| compound | symmetry | theory | volume [Å³/atom] |
|---|---|---|---|
| MgLa2Si3O10 | P-1 | DFT (r2SCAN) | 11.6 |